Computed values

According to transition-state theory on rev-vdW-DF2//r2SCAN+rVV10, the reaction C11H19O2* + H2O → Hthd + OH* at a full inhibitor layer of 2,2,6,6-tetramethyl-3,5-heptanedione (enol) (bound by Hthd + OH* → C11H19O2* + H2O; 1.4 per nm²) on amorphous SiO2 with 4.1 OH per nm² (1.45 nm² cell, gas at 10 Pa) (remark: r2SCAN+rVV10 missed its lab check on layers' densities and losses; one patch of a glass that a learned potential made; the loss may only thin the layer; the reference surface relaxed to a lower form; the slab has a lower form) has a log10 of the net rate per site in s⁻¹, ignoring competing reactions (150 °C) of -8.6, a log10 of the net rate per site in s⁻¹, ignoring competing reactions (250 °C) of -6.9, a log10 of the net rate per site in s⁻¹, ignoring competing reactions (350 °C) of -5.7 and a log10 of the net rate per site in s⁻¹, ignoring competing reactions (450 °C) of -4.9.